crystal & symmetry & method & frequency of the lowest Γ-point optical mode (negative values denote imaginary frequencies) [1/cm] \\
\hline
trigonal Ga$_4$Te$_2$SeS & P3m1 & LDA & 11.80 \\